Computed values

K3Ce2ErS6 (potassium cerium erbium sulfide) in C2/m by r²SCAN+rVV10 => hole mass (along b) 34 m_e, hole mass (along a) 34 m_e